Calculated properties

Hf2NbN2 (#160) by PBE -> formation enthalpy -1.35 eV per atom
CdTe by LDA -> VRH shear modulus G 12.86 GPa, modulus of elasticity (Hill average) 35.48 GPa, elastic tensor component C11 70.34 GPa, elastic tensor component C12 33.37 GPa, elastic tensor component C13 44.10 GPa, elastic tensor component C33 59.34 GPa [experiment: shear modulus = 14.2 GPa, Young's modulus = 38.1 GPa (literature aggregate value), C11 = 53.51 GPa (zincblende, 298 K), C12 = 37.4 GPa (zinc blende, 298 K)]
Mg3CdZn4O8 (#6), -2% uniaxial strain parallel to [001] by PBEsol -> atomic volume 12.3 A^3/atom
Nb2ZrTiO8 (#111) by PBE -> atomic volume 10.8 A^3/atom